DFT results

## monoclinic hafnium zirconate (HfZrO4) (Pc), pair made of a vacant O site and a vacant Zr site, alloy with ordered site occupancies, energetically preferred defect structure taken separately for each charge
hybrid DFT (HSE06) results
remark: not checked against measurements
change in formation energy at a hydrostatic volume change of -1.5% (charge -4, Fermi level at the valence band top): 167 meV
change in formation energy at a hydrostatic volume change of +1.5% (charge -4, Fermi level at the valence band top): -180 meV
change in formation energy at -2% biaxial strain in the (001) plane (charge -4, Fermi level at the valence band top): 46 meV
change in formation energy at +2% biaxial strain in the (001) plane (charge -4, Fermi level at the valence band top): -276 meV
change in formation energy at -1% strain under uniaxial stress along [100] (charge -4, Fermi level at the valence band top): -64 meV
change in formation energy at +1% strain under uniaxial stress along [100] (charge -4, Fermi level at the valence band top): 44 meV

## amorphous mixed oxide of indium, gallium and zinc in the atomic proportions 2:3:1, O atom (bonded to 2 Ga and 1 Zn; 3.85 Å from the defect) at an O vacancy holding two H (charge 0; as two H on metals; the missing O was bonded to 1 In and 2 Ga; nearest metals Ga at 1.8 Å, In at 2.1 Å, Ga at 2.5 Å, Zn at 3.3 Å and Ga at 3.4 Å)
LAK on r2SCAN geometries results
remark: such values missed their lab check; a learned potential made the glass
quadrupole coupling C_Q of ¹⁷O: 5.05 MHz

## neutral Cl atom interacting with a neutral Zn atom in vacuum, ΔE = E_pair − ΣE_atom, lowest electronic state identified
scalar-relativistic ωB97M-V results
remark: not checked against measurements
interaction energy (0.2 Å apart): 9614.5 eV
interaction energy (0.25 Å apart): 5980.7 eV
interaction energy (0.3 Å apart): 3857.3 eV
interaction energy (0.35 Å apart): 2592.8 eV
interaction energy (0.4 Å apart): 1819.3 eV
interaction energy (0.45 Å apart): 1326.9 eV

## an O vacancy near the interface of amorphous HfO2 on amorphous InGa3Zn2O8, 5.5 Å into the amorphous HfO2 from interface 2, at a site bonded to 4 Hf
hybrid DFT (HSE06) results
remark: one site in one model
net spin moment (charge state +1): 1 μB
shortest distance across the vacancy, Hf-Hf (charge state +1): 3.24 Å
largest Hirshfeld spin of one atom, on Hf (charge state +1): 0.30 μB

## bare (110)-oriented tungsten surface, surface W atom (bonded to 10 W, and to C and S of the adsorbate; level with the adsorbate-free surface's top heavy atom) beside reacted PhSH (split into C6H5S (on W) and H (on W)), adsorbate coverage of 0.88 per nm²
r2SCAN ΔSCF on r2SCAN+rVV10 geometries results
remark: its lab check passed, but had no case like this; other products may be lower
core-level W 4f7/2 binding energy (from the Fermi level, calibrated to one measured line): 31.48 eV
core-level W 4f7/2 binding-energy shift (relative to the substrate's own line): 0.09 eV
initial-state part of the W 4f7/2 shift (relative to the substrate's own line): 0.19 eV
final-state (screening) part of the W 4f7/2 shift (relative to the substrate's own line): -0.10 eV

## cubic indium monophosphide (InP) (F-43m), under equibiaxial tensile strain in the (110) plane, relaxed along the normal
RPBE results
mean in-plane true stress (at 12% biaxial strain): 8.50 GPa
mean in-plane true stress (at 14% biaxial strain): 8.88 GPa
mean in-plane true stress (at 16% biaxial strain): 9.00 GPa
mean in-plane true stress (at 18% biaxial strain): 8.89 GPa
mean in-plane true stress (at 20% biaxial strain): 8.54 GPa

## hcp Ru(11-20) with a flat, clean surface, surface cell area 80 Å²
LAK + Boltzmann transport results
remark: the same calculation in r2SCAN missed its lab check
diffuseness 1 - p of electron scattering (share of drift momentum lost, 0 if specular): 0.645
added resistivity times thickness per surface of a thick film (averaged over current directions): 4.96 μΩ cm nm
added resistivity times thickness per surface of a thick film (current along [0001]): 2.53 μΩ cm nm
added resistivity times thickness per surface of a thick film (current along [1-100]): 7.38 μΩ cm nm
diffuseness 1 - p of electron scattering (share of drift momentum lost, 0 if specular) (before relaxation): 0.661
added resistivity times thickness per surface of a thick film (if it were fully diffuse): 7.68 μΩ cm nm

## Nb(CO)3(a) → Nb(CO)2(a) + CO(a) at the Si-terminated NbSi2(10-12) surface
optB88-vdW//rev-vdW-DF2 results
remark: this method puts whole depositions too far uphill
reaction energy (each species adsorbed separately): 0.02 eV

## 5-atom Au cluster on α-cristobalite SiO2(101) with 4.9 F per 100 Å², minimum-energy surface-parallel geometry
r2SCAN+rVV10 results
remark: the flat form isn't level
shortest Au-Au distance within the cluster: 2.57 Å
shortest distance to a surface F atom: 2.81 Å
net Bader charge on the cluster: 0.08 e
net Hirshfeld spin moment on the cluster: 1.0 μB
adhesion energy against the free cluster frozen in this shape (positive if bound): 0.80 eV

## zircon-type hafnium(IV) silicate, pair made of a vacant O site and a vacant Si site, charge -1, spin 1/2, about C1 symmetry, nucleus: Si with 4 O at 1.62 to 1.63 Å, 3.74 Å from the atom with the most spin
hybrid DFT (HSE06) results
remark: this charge is never the stable one; the isotropic part lacks core polarization
isotropic ²⁹Si hyperfine coupling a: -25.4 MHz
axial ²⁹Si hyperfine coupling b (A∥ = a + 2b): -2.82 MHz

## clean CoSi2(111) with the surface stacking sequence Si/Co/Si, F atom (bonded to Si of the surface; one of 3 alike) of reacted NF3 (split into N (on Co and Si) and 3 × F (on Si)), adsorbate coverage of 0.91 per nm²
RPBE ΔSCF on r2SCAN+rVV10 geometries results
remark: its lab check passed, but had no case like this; other products may be lower
core-level F 1s binding energy (from the Fermi level, calibrated to one measured line): 684.80 eV

## 3-atom Ti cluster on bare Ta-terminated θ-TaN(0001), minimum-energy surface-parallel geometry
DFT (PBEsol) results
shortest Ti-Ti distance within the cluster: 2.82 Å
shortest distance to a surface Ta atom: 2.70 Å
net Hirshfeld spin moment on the cluster: 0.0 μB
adhesion energy against the free cluster frozen in this shape (positive if bound): 12.72 eV

## bare TiN(100) vs. a-SiO2, σ(OH) = 4.1 nm⁻², initial uptake of (1-ethyl-1,4-cyclohexadiene)(ethylbenzene)ruthenium after the inhibitor ethanol (100 Pa; a full layer wherever it stays), precursor partial pressure 10 Pa
transition-state theory on r2SCAN+rVV10 (no better than guessing on published processes) results
remark: this method missed its lab check on sticking probabilities; first steps on ideal surfaces, not a film's selectivity; one patch of a glass that a learned potential made; the limits are for a further step that takes 1 s or no time; the reference surface relaxed to a lower form; the slab has a lower form; this approach missed its lab check on selectivity; uptake on SiO2 is rough; uptake on TiN(100) may be too low
lower limit of log10 of the uptake rate on TiN(100) over that on SiO2 (150 °C): -68.6
lower limit of log10 of the uptake rate on TiN(100) over that on SiO2 (250 °C): -56.3
lower limit of log10 of the uptake rate on TiN(100) over that on SiO2 (350 °C): -47.4
upper limit of log10 of the uptake rate on TiN(100) over that on SiO2 (150 °C): -64.3
upper limit of log10 of the uptake rate on TiN(100) over that on SiO2 (250 °C): -49.1
upper limit of log10 of the uptake rate on TiN(100) over that on SiO2 (350 °C): -39.8

## amorphous InGaZnO4 (a-InGaZnO4), O atom (neighbours Ga at 1.82 Å (which has 3 O), Ga at 1.96 Å (5 O), In at 2.14 Å (6 O); 3.2 Å from the defect) at an O vacancy (charge +1; the missing O was bonded to 2 In and 1 Ga; nearest metals Ga at 1.9 Å, In at 2.1 Å, In at 3.0 Å, Ga at 3.7 Å and Ga at 3.7 Å)
LAK on r2SCAN geometries results
remark: a learned potential made the glass; it may ionize in a larger cell; this form is never the stable one in HSE06
net s spin on the atom (in its PAW sphere): 0.004 electrons
net p spin on the atom (in its PAW sphere): 0.038 electrons

## one Al atom on free-standing pristine monolayer 1H-MoTe2, at its deepest site
r2SCAN+rVV10 results
distance from the sheet's mid-plane: 0.00 Å
Bader charge of Al: 1.81 e
Hirshfeld moment of Al: 0.00 μB
net spin moment: 1 μB
shortest Al-Mo distance: 2.53 Å
shortest Al-Te distance: 2.60 Å

## gallium mononitride (GaN), pair made of a vacant Ga site and a vacant N site, charge +1, spin 1/2, about C1 symmetry, nucleus: N with 4 Ga at 1.95 Å, 2.98 Å from the atom with the most spin
hybrid DFT (HSE06) results
isotropic ¹⁴N hyperfine coupling a: 4.29 MHz
axial ¹⁴N hyperfine coupling b (A∥ = a + 2b): 2.15 MHz
quadrupole coupling eQVzz/h of ¹⁴N: -0.12 MHz
field-gradient asymmetry η: 0.67
net spin on the atom (in its Voronoi cell): 0.037 electrons
net s spin on the atom (in its PAW sphere): 0.002 electrons